Computed values

Task: estimate the LAK result for AuInSn2 [P-6m2] (remark: doubtful: it includes the strain energy of another functional's geometry).
Answer: E_form 0.1 eV atom⁻¹

Task: estimate the DFT-PBEsol result for Al2PAs [Pmn21].
Answer: E_form -0.5 eV atom⁻¹

Task: estimate the PBE+D3(BJ) result for an atomically thin sheet of 1T-hafnium(IV) selenide [P-3m1] (1 layer).
Answer: E_form -1.2 eV atom⁻¹

Q: What does DFT (LDA) give for Sr3LaSi8 [C222]?
A: The E_form is -0.5 eV atom⁻¹.

Task: estimate the DFT-PBE result for SiGe [P-3m1].
Answer: E_form 0.0 eV atom⁻¹

Task: estimate the DFT-r2SCAN result for Ag2Mg4Ga2Se3S5 [P1].
Answer: E_form -1.1 eV atom⁻¹

Q: What does PET-MAD-S 1.6 (machine-learned potential) give for Ge2Si [I-4m2]?
A: The E_form is 0.0 eV atom⁻¹.

Task: estimate the DFT-PBE result for Ni2CuSn [Cmcm].
Answer: E_form -0.1 eV atom⁻¹

Task: estimate the DFT-PBE result for Ta2O5 (ditantalum pentoxide) [Pmmn] (remark: doubtful: it includes the strain energy of another functional's geometry).
Answer: E_form -2.8 eV atom⁻¹
Experiment gives Ta2O5 (phase not stated) a formation enthalpy of -3.05 eV/atom.

Task: estimate the r2SCAN+D3(BJ) result for NaLiTa2O6 [R3].
Answer: E_form -2.9 eV atom⁻¹

Task: estimate the DFT-PBE result for KLaTi2O6 [I-42m].
Answer: E_form -3.0 eV atom⁻¹

Task: estimate the DFT-PBEsol result for HfWO5 [Pmm2].
Answer: E_form -2.7 eV atom⁻¹